Simulation summary

According to WC, SnAlFe (I4mm, no. 107) has a density of states within about 0.2 eV of the Fermi level of 0.207 states/eV per atom, a mean Fermi velocity of 5.586 10⁵ m/s, a spin polarisation near the Fermi level of 79.28 % and a largest spin moment on one atom of 1.138 μB. According to PBEsol, Ni$_{2}$Pd (P$\bar{3}$m1, no. 164) (remark: without LO-TO splitting) has a highest zone-center phonon of 274 cm⁻¹. According to DD-RSH-CAM, ScCa$_{2}$AsO$_{6}$ (Fm$\bar{3}$m, no. 225) has a theoretical smallest direct gap of 7.420 eV. At the BEEF-vdW level, SnCuS$_{3}$ (R$\bar{3}$, no. 148) shows a theoretical band gap of 0.00 eV.